IrZrGe (Pnma, no. 62)
functional: r2SCAN meta-GGA
shear modulus: 97.3 GPa
Young's modulus: 251 GPa
Poisson ratio: 0.29
density: 11.7 g/cm³
hydrostatic bulk modulus: 199 GPa
universal anisotropy index: 0.07

dicobalt germanide (Pnma, no. 62)
functional: r2SCAN meta-GGA
shear modulus: 85.7 GPa
Young's modulus: 225 GPa
Poisson ratio: 0.31
density: 9.30 g/cm³
hydrostatic bulk modulus: 200 GPa
universal anisotropy index: 0.12
lab value: Co2Ge (hexagonal, P63/mmc): density 8.91 g/cm³ (theoretical)

Sn$_{2}$Pd$_{4}$LaCa (P$\bar{6}$m2, no. 187)
functional: r2SCAN meta-GGA
shear modulus: 33.5 GPa
Young's modulus: 87.6 GPa
Poisson ratio: 0.31
density: 8.15 g/cm³
hydrostatic bulk modulus: 70.9 GPa
universal anisotropy index: 0.37

Sc$_{6}$As$_{2}$PSe$_{3}$ (C2/m, no. 12)
functional: r2SCAN meta-GGA
shear modulus: 60.5 GPa
Young's modulus: 148 GPa
Poisson ratio: 0.22
density: 4.71 g/cm³
hydrostatic bulk modulus: 89.6 GPa
universal anisotropy index: 0.38

Ba2MgZn2 (C2/c)
functional: r2SCAN meta-GGA
shear modulus: 7.4 GPa
Young's modulus: 19.9 GPa
Poisson ratio: 0.35
density: 4.38 g/cm³
hydrostatic bulk modulus: 22.0 GPa
universal anisotropy index: 0.63

Zn$_{2}$Rh$_{2}$La$_{3}$Si$_{4}$ (Immm, no. 71)
functional: r2SCAN meta-GGA
shear modulus: 68.5 GPa
Young's modulus: 169 GPa
Poisson ratio: 0.23
density: 6.55 g/cm³
hydrostatic bulk modulus: 104 GPa
universal anisotropy index: 0.33

EuMg2H6 (P4/mmm)
functional: r2SCAN meta-GGA
shear modulus: 26.7 GPa
Young's modulus: 66.9 GPa
Poisson ratio: 0.25
density: 3.10 g/cm³
hydrostatic bulk modulus: 44.9 GPa
universal anisotropy index: 0.68

GeO$_{2}$N (Pm, no. 6)
functional: r²SCAN+rVV10
shear modulus: 17.2 GPa
Young's modulus: 42.2 GPa
Poisson ratio: 0.23
density: 3.48 g/cm³
hydrostatic bulk modulus: 14.8 GPa
universal anisotropy index: 8.7

SrMn2Al9 (P6/mmm)
functional: r2SCAN meta-GGA
shear modulus: 51.0 GPa
Young's modulus: 124 GPa
Poisson ratio: 0.22
density: 3.33 g/cm³
hydrostatic bulk modulus: 72.0 GPa
universal anisotropy index: 0.18

MoO3 (Pc)
functional: r²SCAN+rVV10
shear modulus: 32.8 GPa
Young's modulus: 78.0 GPa
Poisson ratio: 0.19
density: 4.62 g/cm³
hydrostatic bulk modulus: 39.9 GPa
universal anisotropy index: 1.4
lab value: MoO3 (Pnma): density 4.69 g/cm³ (298 K)

NiMn2N2 (I4/mmm)
functional: r2SCAN meta-GGA
shear modulus: 104 GPa
Young's modulus: 262 GPa
Poisson ratio: 0.26
density: 6.70 g/cm³
hydrostatic bulk modulus: 176 GPa
universal anisotropy index: 0.44

TaHfP (Pnma, no. 62)
functional: r2SCAN meta-GGA
shear modulus: 110 GPa
Young's modulus: 277 GPa
Poisson ratio: 0.26
density: 13 g/cm³
hydrostatic bulk modulus: 196 GPa
universal anisotropy index: 0.46

MgLa$_{14}$Ca (P4/mmm, no. 123)
functional: r2SCAN meta-GGA
shear modulus: 17.0 GPa
Young's modulus: 40.3 GPa
Poisson ratio: 0.19
density: 5.51 g/cm³
hydrostatic bulk modulus: 21.4 GPa
universal anisotropy index: 0.83

AgScW2O8 (C2/c)
functional: r2SCAN meta-GGA
shear modulus: 44.0 GPa
Young's modulus: 118 GPa
Poisson ratio: 0.35
density: 7.29 g/cm³
hydrostatic bulk modulus: 126 GPa
universal anisotropy index: 1.1

IrO3 (R-3c)
functional: r2SCAN meta-GGA
shear modulus: 102 GPa
Young's modulus: 244 GPa
Poisson ratio: 0.19
density: 9.37 g/cm³
hydrostatic bulk modulus: 130 GPa
universal anisotropy index: 1.5

C$_{8}$H$_{10}$F$_{3}$N$_{3}$O$_{3}$ (P$\bar{1}$, no. 2)
functional: r²SCAN+rVV10
shear modulus: 4.7 GPa
Young's modulus: 12.6 GPa
Poisson ratio: 0.34
density: 1.65 g/cm³
hydrostatic bulk modulus: 12.4 GPa
universal anisotropy index: 3.9

Mg$_{2}$Ca$_{2}$Sr (P4/mbm, no. 127)
functional: r2SCAN meta-GGA
shear modulus: 10.5 GPa
Young's modulus: 27.0 GPa
Poisson ratio: 0.29
density: 1.93 g/cm³
hydrostatic bulk modulus: 21.5 GPa
universal anisotropy index: 0.86

Rh$_{6}$MgSi$_{4}$ (P$\bar{6}$m2, no. 187)
functional: r2SCAN meta-GGA
shear modulus: 84.0 GPa
Young's modulus: 223 GPa
Poisson ratio: 0.33
density: 8.12 g/cm³
hydrostatic bulk modulus: 214 GPa
universal anisotropy index: 0.30

Pt$_{2}$Ca$_{5}$Ge (I4/mcm, no. 140)
functional: r2SCAN meta-GGA
shear modulus: 21.4 GPa
Young's modulus: 55.4 GPa
Poisson ratio: 0.30
density: 5.27 g/cm³
hydrostatic bulk modulus: 45.1 GPa
universal anisotropy index: 0.26

IrY$_{2}$Ge (P2$_{1}$/m, no. 11)
functional: r2SCAN meta-GGA
shear modulus: 30.5 GPa
Young's modulus: 82.8 GPa
Poisson ratio: 0.36
density: 8.20 g/cm³
hydrostatic bulk modulus: 93.8 GPa
universal anisotropy index: 1.7

Ni$_{2}$CaSb (R$\bar{3}$m, no. 166)
functional: r2SCAN meta-GGA
shear modulus: 34.3 GPa
Young's modulus: 89.3 GPa
Poisson ratio: 0.30
density: 5.96 g/cm³
hydrostatic bulk modulus: 66.3 GPa
universal anisotropy index: 2.4

Cu$_{4}$HfSc$_{2}$Si$_{4}$ (Immm, no. 71)
functional: r2SCAN meta-GGA
shear modulus: 93.5 GPa
Young's modulus: 230 GPa
Poisson ratio: 0.23
density: 6.52 g/cm³
hydrostatic bulk modulus: 141 GPa
universal anisotropy index: 0.11

K$_{2}$H$_{7}$P$_{3}$O$_{9}$ (P$\bar{1}$, no. 2)
functional: r2SCAN meta-GGA
shear modulus: 8.6 GPa
Young's modulus: 22.4 GPa
Poisson ratio: 0.30
density: 2.04 g/cm³
hydrostatic bulk modulus: 17.1 GPa
universal anisotropy index: 1.5
lab value: density 2 g/cm³ (triclinic, single crystal)

YFe6Al6 (Immm)
functional: r2SCAN meta-GGA
shear modulus: 87.5 GPa
Young's modulus: 211 GPa
Poisson ratio: 0.20
density: 5.27 g/cm³
hydrostatic bulk modulus: 118 GPa
universal anisotropy index: 0.60